DFT results

- Cu_Al substitutional defect at the coincidence-site interface of RuAl(110) and TiN(111) with Ti termination of TiN, most stable site, one solute atom per 1.64 nm², matched at 13:21 surface cells, rotated by 11.3°, TiN strained by 1.7% and -1.2%: DFT-r2SCAN (remark: an idealized interface, with no sites tried inside the TiN) Voronoi volume of the Cu solute 14.2 Å³